DFT results

When MgSnO$_2$ (Imma, no. 74) (Imm2 atomic arrangement) is calculated with DFT-PBEsol (remark: doubtful: it includes the strain energy of another functional's geometry), the energy relative to the ordered Imma structure is 0.002 meV per atom. We ran DFT-PBE on TiMoN (I$\bar{4}$m2, no. 119) (remark: doubtful: it includes the strain energy of another functional's geometry) and found that its energy relative to the ordered Imma structure is 11.67 meV per atom.